Calculated properties

| formula | symmetry | functional | remark | formation energy [eV/atom] |
|---|---|---|---|---|
| AgInSb | P4/nmm, no. 129 | OFR2 | - | 0.05 |
| ZrVGa | P4/nmm, no. 129 | hybrid DFT (HSE06) | - | -0.45 |
| BeAgAuGeS4 | I-4, no. 82 | PET-MAD-S 1.6 (machine-learned potential) | - | -0.43 |
| Co4Ni | Immm | hybrid DFT (HSE06) | doubtful: the cell isn't fully relaxed | -0.17 |